Computed values

| Formula | Symmetry | Theory | Stiffness matrix element C13 [GPa] | Stiffness matrix element C33 [GPa] | Stiffness matrix element C44 [GPa] | Voigt-Reuss-Hill Poisson ratio ν_VRH | Aggregate compressional wave velocity VP [km s⁻¹] | Shear sound speed (polycrystalline) [km s⁻¹] |
|---|---|---|---|---|---|---|---|---|
| Ru₃Ta | I4/mmm, #139 | DFT (r2SCAN) | 223.9 | 437.1 | 179.5 | 0.298 | 5.915 | 3.171 |